First-principles data

At the PBEsol level, AuSbH$_{4}$ (Cmmm) (pressurized to 4.5 GPa) shows a density of states within about 0.2 eV of the Fermi level of 0.179 states/eV per atom.